{"formula": "BaSb₂O₆", "sg": "#162", "xc": "PW91", "remark": "without LO-TO splitting", "highest zone-center phonon [cm⁻¹]": 614}
{"formula": "Si7C6Ge", "sg": "Cm", "case": "at 4 GPa", "xc": "PET-OMAD-S (machine-learned potential)", "volume [Å³ per atom]": 11.6}
{"formula": "HfSSe", "sg": "#12", "case": "[010]–[001] shear strain: +0.75%", "xc": "PBE+D3(BJ)", "lowest optical phonon at the zone centre (negative if imaginary) [cm⁻¹]": 55.03}
{"formula": "CoSb₂", "sg": "#58", "xc": "revPBE", "density of states within about 0.2 eV of the Fermi level [states/eV per atom]": 0.303}
{"formula": "ordered W₀.₅Mo₀.₅Al₅", "sg": "#149", "case": "-1% strain applied along the [112̄0] axis", "xc": "GGA-PBEsol", "density of states within about 0.4 eV of the Fermi level [states/eV per atom]": 0.190, "energy relative to the unstrained cell [meV/atom]": 1.087, "uniaxial stress, positive in tension [GPa]": -2.249}
{"formula": "ZnO", "case": "2D form", "xc": "rigid-ion Morse (force field)", "mean in-plane Young's modulus of the sheet [N/m]": 118.4}
{"formula": "MoFeAl₆", "sg": "#12", "case": "+1.2% isotropic strain within the (100) plane", "xc": "EAM (force field)", "remark": "doubtful: it relaxed to a cell whose proportions differ from the given one's by over 8%", "energy relative to the unstrained cell [meV/atom]": 1.384, "mean in-plane stress, positive in tension [GPa]": 1.099}
{"formula": "ordered Hf₀.₆Zr₀.₄S₂", "case": "2D form, uniaxial strain of +1% parallel to the shortest primitive vector", "xc": "RPBE", "electron affinity [eV]": 5.10}
{"formula": "Mg₆O₅S", "sg": "#10", "case": "-2.25% strain applied along the [010] axis", "xc": "GGA-PBEsol", "energy relative to the unstrained cell [meV/atom]": 4.400, "uniaxial stress, positive in tension [GPa]": -5.728}
{"formula": "Mn2Fe3", "sg": "Fmmm", "xc": "PET-OMat-S (machine-learned potential)", "volume [Å³ per atom]": 11.3}
{"formula": "zinc-blende ZnSe", "sg": "F-43m", "xc": "GGA-PBEsol", "remark": "doubtful", "static dielectric constant": 10.3, "expt.": "static permittivity = 9.12 (sphalerite, single crystal, free (constant stress))"}
{"formula": "Sn₆C₅", "sg": "#12", "xc": "GGA-PBE", "density of states within about 0.4 eV of the Fermi level [states/eV per atom]": 0.287}
{"formula": "TiSe2O6", "sg": "P21/c", "case": "-0.8% biaxial strain in the (001) plane", "xc": "PBE0", "calculated smallest direct gap [eV]": 4.675}
{"formula": "Ti₄VCrC₄", "sg": "#12", "case": "-1.2% isotropic strain within the (001) plane", "xc": "SevenNet-0 (machine-learned potential)", "volume [Å³ per atom]": 11.1}
{"formula": "enargite-type Cu₃PS₄", "case": "[100]–[001] shear strain: +2.25%", "xc": "GGA-PBEsol", "energy relative to the unstrained cell [meV/atom]": 0.926, "shear stress [GPa]": 0.786}
{"formula": "TaSiC2", "sg": "P63mc", "xc": "GGA-PBE", "volume [Å³ per atom]": 12.5}